Calculations on the 180° domain wall on (010) in polar orthorhombic (Pca21) HfO2 (with the tetragonal pattern reversed and the polar layers shifted by half a cell, at +2% biaxial strain across the polar axis) with HSE06 on r²SCAN+rVV10 geometries (remark: not checked against measurements) yield a DW energy of 317.2 mJ/m².

With r²SCAN+rVV10, we obtain for the (110) 180° domain wall in orthorhombic Pca21 Hf0.5Zr0.5O2 (with the tetragonal pattern reversed and the polar layers in register, cations ordered in planes that alternate along c) (remark: not checked against measurements) a DW energy of 163.5 mJ/m², a barrier for rigid one-step wall motion, O staying in its cation tetrahedron of 610.6 mJ/m², a threshold electric field for barrierless motion of the entire domain wall at 0 K (O stays in its cation tetrahedron) of 40 MV/cm, a ΔP across the wall (O staying in its cation tetrahedron) of 107.8 μC cm⁻² and an interfacial expansion normal to the DW of -7 pm.

With HSE06 on r²SCAN+rVV10 geometries, we obtain for the 180° domain wall on (010) in polar orthorhombic (Pca21) ZrO2 (with the tetragonal pattern reversed and the polar layers in register, which is locally Pbca, at -1% biaxial strain across the polar axis) (remark: not checked against measurements) a DW energy of -22 mJ/m² and a collective domain-wall motion barrier (one step, O crossing the cation plane) of 207.0 mJ/m².